First-principles data

compound, symmetry, case, functional, isotropic ¹³C hyperfine coupling constant [MHz], dipolar ¹³C hyperfine coupling constant T (A∥ = a_iso + 2T) [MHz], local spin population from Voronoi analysis [electrons]
cubic diamond (C), -, "substitutional N impurity adjacent to a substitutional Be impurity (N_C–Be_C), charge +1, spin 1, about C3v symmetry, nucleus: C with 4 C at 1.49 to 1.55 Å, 1.49 Å from the atom with the most spin, mean of 3 alike", PBEsol on HSE06 geometries, -3.04, 0.96, 0.011
4H-SiC, P63mc, "C on Si's site next to Sc on Si's site, 4H polytype, charge 0, spin 1/2, on the hexagonal site of Si and the quasi-cubic site of Si, about Cs symmetry, nucleus: C with 3 C at 1.41 to 1.55 Å, part of the defect, 2.74 Å from the atom with the most spin", PBEsol on HSE06 geometries, 11.0, -0.59, 0.003